Computed values

[r²SCAN+rVV10] Si(110) capped by a monolayer of F, one on each topmost Si, etch step (*Si)SiF3 + Cl(g) → *Si• + SiClF3(g) (Cl• breaking the last Si-Si back bond; once the site has reacted with 2 F2), simulation cell with a 1.25 nm² cross-section parallel to the surface: ZPE correction to the activation energy from the adsorbed state = -0.01 eV
[r²SCAN ΔSCF] MgO (magnesium oxide), Al_Mg–Li_Mg, charge 0, atom: Al with 6 O at 1.93 to 2.02 Å, part of the defect (remark: such values missed their lab check, which had only other elements): Al 2p binding energy minus that of aluminum substituting for magnesium in charge state +1 = -0.43 eV, initial-state term of ΔE_B(Al 2p) (reference: Al on the Mg site, defect charge +1) = -0.43 eV, core-hole screening contribution to the Al 2p binding-energy shift with respect to substitutional Al_Mg with charge +1 = 0.00 eV
[r²SCAN on r²SCAN+rVV10 geometries] GeSe in non-crystalline form, reaction Ge-Ge + H2 → Ge-H + H-Ge of one molecule with one Ge-Ge bond, attack on Ge bonded to 2 Se and 2 Ge at one representative 2.55 Å bond, displacing Ge bonded to 3 Se and 1 Ge at 105°, 115° and 132° to the breaking bond (remark: barely checked against measurements; a learned potential made the glass; other bonds change too; probably about 0.2 eV too low, to judge by coupled cluster on molecules; a higher saddle may lie on the way): transition-state energy above the molecule's lowest state beside the bond = 1.12 eV
[LAK on r²SCAN geometries] amorphous indium gallium zinc oxide with an atomic ratio of In:Ga:Zn = 2:3:1, In atom (bonded to 5 O; 3.46 Å from the defect) at an O vacancy holding one H (charge +1; as H on metal; the missing O was bonded to 1 In, 2 Ga and 1 Zn; nearest metals Ga at 1.8 Å, Zn at 2.2 Å, In at 2.4 Å, Ga at 3.1 Å and Zn at 3.5 Å) (remark: such values missed their lab check, which had only other elements; a learned potential made the glass; includes a lasting rearrangement of the glass; the sign means little, as η is near 1): nuclear quadrupole interaction constant C_Q(¹¹⁵In) = -119 MHz
[TASK] germanium vacancy close to the interface between SiO2 and Si0.5Ge0.5(001) strained to the Si lattice constant, 6.4 Å from interface 1 on the Si0.5Ge0.5 side, at a site with 2 Ge and 2 Si nearest neighbours (remark: one site in one model; a nearby site is lower; a lower state of another sort isn't counted; the defect moves or rebonds away from this site; the same calculation in HSE06 missed its lab check): effective correlation energy U_eff at charge state -3 = 0.26 eV
[RPBE//r²SCAN+rVV10] hydroxylated cubic bixbyite In2O3(111) with 3.4 bridging OH groups per nm², reaction O-InCl2* + H2O → O-InCl(OH)* + HCl (co-reactant's ligand exchange; following O-H* + InCl3 → O-InCl2* + HCl; the grafted In is bonded to one O and one OH of the surface), cell cross-section 1.78 nm² parallel to the surface (remark: not checked against measurements): adsorption energy of the reactant before it reacts (negative values mean binding) = -0.51 eV, reaction energy ΔE, separated reactants → separated products = 0.82 eV, pre-desorption reaction energy, from separated reactants to adsorbed products = 0.70 eV, desorption energy of the gaseous product = 0.12 eV
[HSE06] interstitial O near the interface of amorphous HfO2 on amorphous Al2O3, 3.1 Å into the amorphous HfO2 from interface 1, bonded to 2 Hf + 1 O at charge +2, bonded to 3 Hf at charge -2 (remark: one site in one model; a metastable level; includes a wider rearrangement of the stack; the defect moves or rebonds away from this site; not converged with the cell's size; this method missed its lab check; includes rebonding): ΔQ = (Σ m_i ΔR_i²)^½ between charge states 0 and -1 = 7.1 amu^½ Å
[DD-RSH-CAM] CdTe (cadmium telluride), Bi_Cd (remark: spin-orbit coupling matters here, and is left out): (+1/0) donor level above the valence band = 1.68 eV, (+1/0) donor level below the conduction band = 0.28 eV; vs measured: CdTe (F-43m): defect level above the valence band 0.71 eV (single crystal, for Bi, donor, Cd site)
[LAK on r²SCAN geometries] amorphous In-Zn-O with In:Zn = 5:1, O atom (bonded to 2 In and 2 Zn at 2.00 to 2.27 Å), defect-free quenched configuration #3 (remark: such values missed their lab check; a learned potential made the glass): C_Q (e²qQ/h) of ¹⁷O = 3.20 MHz
[r²SCAN+rVV10] α-cristobalite SiO2(101) surface with 4.9 single silanol groups per nm², band of the Si-O stretch of OH bonded to Hf and Si (one mode per cell) at the reacting site after the step O-Hf(C5H5)(OH)2* + H2O → O-Hf(OH)3* + CpH (earlier: HfCp(NMe2)3 binds at O-H and loses NMe2 as HNMe2, then H2O replaces the grafted group's NMe2 with OH, releasing HNMe2 (twice)), cell covering 1.6 square nanometres (remark: such values missed their lab check in r2SCAN+rVV10; the product may have lower forms): harmonic frequency = 892 1/cm, harmonic vibrational frequency upon H-to-D isotopic substitution = 894 1/cm
[LAK on r²SCAN geometries] amorphous indium gallium zinc oxide with an atomic ratio of In:Ga:Zn = 2:1:3, O atom (bonded to 1 Ga and 2 Zn; to 2 In and 1 Zn without the defect; 2.71 Å from the defect) at interstitial H (charge -1; as a hydroxyl; nearest metals Zn at 2.3 Å, Zn at 2.4 Å, Zn at 2.5 Å, Zn at 2.6 Å and In at 2.8 Å) (remark: such values missed their lab check; a learned potential made the glass; metals trap two of the electrons, and in HSE06 such forms are almost never as stable as charge +1; includes a lasting rearrangement of the glass): C_Q (e²qQ/h) of ¹⁷O = -2.86 MHz
[ωB97M-V//r²SCAN+rVV10] fivefold site of ScF3(100), reaction Sc* + 3 F* + 2 CH3SH(g) → Sc vacancy + ScF(SCH3)2(g) + 2 HF(g) at a top Sc atom (originally bonded to 5 F), simulation cell with a 1.62 nm² cross-section parallel to the surface (remark: r2SCAN+rVV10 missed its lab check on which materials etch; includes a rearrangement of the surface; the vacancy's form may be peculiar to r2SCAN+rVV10): overall reaction energy per atom removed = 7.38 eV
[r²SCAN ΔSCF on r²SCAN+rVV10 geometries] bare Ta(110), Mo atom (bonded to 4 Ta of the surface) of reacted MoCl5 (split into Mo (on Ta) and 5 × Cl (on Ta)), coverage 0.81 per nm² (remark: not checked against measurements; other products may be lower; less sure for a transition metal in a compound): Mo 3d5/2 core-level shift vs. Mo bonded to 6 C in gaseous molybdenum hexacarbonyl (adsorbate-free surface work function added) = -3.30 eV, initial-state part of the Mo 3d5/2 shift (relative to Mo bonded to 6 C in gaseous hexacarbonylmolybdenum, after adding the adsorbate-free surface's work function) = -0.22 eV, final-state (screening) part of the Mo 3d5/2 shift (relative to Mo bonded to 6 C in gaseous hexacarbonylmolybdenum, after adding the adsorbate-free surface's work function) = -3.08 eV
[ωB97M-V/C-PCM//B3LYP-D4] aqueous cleavage of the Si-Si bond of SiH(OSiH3)(SiH3)-SiH3 (a cluster model of silicon's native oxide) by F⁻ with NH4⁺, 1 M pre-complexed etchant, +3 explicit H2O, associative route (remark: this method missed its lab check): free energy of the pre-reaction complex with respect to the isolated reactants at 25 °C = 22.5 kJ/mol, relative free energy ΔG of the adduct IM1 at 25 °C (separated reactants taken as zero) = 26.9 kJ/mol, ΔG(IM2) relative to isolated reactants (bond cleaved, new group on central atom, T = 25 °C) = 61.7 kJ/mol, ΔG(TS3, 2 H transfers) vs. separated reactants at 25 °C = 74.1 kJ/mol, Gibbs free energy of the product complex relative to the separated reactants at 25 °C = -75.7 kJ/mol
[r2SCAN] Ga at the Σ17 (410)[001] symmetric tilt grain boundary in fcc Cu, substituting for Cu 2.7 Å from the boundary plane, one solute atom per 0.79 nm² (remark: this method missed its lab check): dopant or impurity segregation energy, bulk Cu substitutional site as zero (negative if trapped) = -0.02 eV
[HSE06 ΔSCF on r²SCAN geometries] amorphous indium gallium zinc oxide with an atomic ratio of In:Ga:Zn = 1:4:1, O atom (neighbours Ga at 1.89 Å (which has 4 O), Ga at 1.96 Å (4 O), Ga at 1.98 Å (4 O), Zn at 2.19 Å (4 O); 3.83 Å from the defect) at an O vacancy (charge +2; the missing O was bonded to 3 Ga; nearest metals Ga at 2.4 Å, Ga at 2.8 Å, Ga at 2.9 Å, Ga at 3.2 Å and Ga at 3.3 Å) (remark: not checked against measurements; a learned potential made the glass; includes a lasting rearrangement of the glass; without the cell's charged background, about 0.2 eV higher per unit of positive charge): oxygen 1s core-level binding energy minus its mean value in the film without defects = 1.30 eV
[HSE06-D3//r²SCAN+rVV10] AlMe2(OiPr) adsorbed on a free monolayer of WS2, coverage 0.72 per nm², intact (remark: not checked against measurements; counts from the monomer, though the vapour can be largely dimers): E_slab+ads − E_slab − E_ads,free = -0.99 eV
[LC-ωPBE-D3(BJ)/SMD//B3LYP-D4] aqueous SiH2(OH)-SnH3 + HF2⁻ reaction (Si–Sn cleavage, SiGeSn cluster model), microsolvated by 3 extra waters, 1 mol/L etchant, associative route (remark: this method missed its lab check; rough, as its top isn't a saddle): Δ‡G at 25 °C (greatest increase from the reactants or any preceding local minimum) = 50.8 kJ/mol, log10(k_Eyring/s⁻¹) per bond at 25 °C with 1 mol/L etchant = 3.9
[LAK on r²SCAN geometries] amorphous In-Ga-O with In:Ga = 1:5, H atom (neighbours Ga at 1.67 Å (which has 3 O), Ga at 1.75 Å (3 O); nearest O at 2.66 and 2.69 Å) at an O vacancy holding one H (charge +1; as H on metal; the missing O was bonded to 3 Ga; nearest metals Ga at 1.9 Å, Ga at 2.2 Å, Ga at 2.5 Å, Ga at 3.4 Å and Ga at 3.4 Å) (remark: such values missed their lab check, which had only other elements; a learned potential made the glass; includes a lasting rearrangement of the glass): ²H QCC (C_Q) = 0.086 MHz, electric field gradient asymmetry parameter = 0.19
[ωB97M-V//r²SCAN+rVV10] HfF4(-111) facet, ligand transfer F* + Hhfac → hfac* + HF, which hands hfac to a top Hf atom (originally bonded to 6 F), simulation cell with a 1.78 nm² cross-section parallel to the surface (remark: r2SCAN+rVV10 missed its lab check on barriers; a more strongly bound state lies off this path): highest overall barrier between any state and a later state, with the desorption step counted = 0.79 eV
[r²SCAN+rVV10] Ge(100)-2×1 saturated with one OH and one H per dimer (OH groups aligned on one side of the row), band of the bend of OH bonded to Ge (2 modes per cell) at the reacting site after the step O-H* + MoO2Cl2 → O-MoO2Cl* + HCl, cell covering 1.3 square nanometres (remark: not checked against measurements; the product may have lower forms): IR intensity per cell with the field normal to the surface = 21 km/mol
[ωB97X-D3(BJ)] gas-phase protolysis Sc(Me-amd)Cp2 + HCOOH → Sc(Me-amd)(HCOO)Cp + CpH, Me-amd: N,N'-dimethylacetamidinate: newly formed Sc–O bond distance in product 1 = 2.19 Å, Mayer bond order between the newly bonded Sc and O atoms in the first product = 0.98, first product's Hirshfeld charge on scandium = 0.50 e, length of the newly formed H–C bond in the second product = 1.11 Å, second-product Mayer bond order for the newly created H–C bond = 0.92
[HSE06] F on O's site in amorphous Ga-Zn oxide (Ga:Zn = 1:1), at an O site originally bonded to Ga at 1.85 Å, Ga at 1.86 Å, Ga at 1.87 Å, Fermi level at the conduction band minimum, against ½F2 and ½O2 (remark: a learned potential made the glass; not checked against measurements; one site in one model; the ion has left its site, so it's more like an interstitial near a neutral vacancy; includes a lasting rearrangement of the glass): defect formation energy E^f[X^q] for q = -1 = 0.53 eV
[ωB97X-D3(BJ)] product complex for the gas-phase silylation reaction Al(CH3)2Cl + Si2Cl6 → Al(SiCl3)(CH3)2 + SiCl4, spin singlet: entropy change from the isolated reactants at 298 K and 1 bar = -166.6 J/(mol K), Hirshfeld partial charge summed over the first reactant's atoms = 0.03 e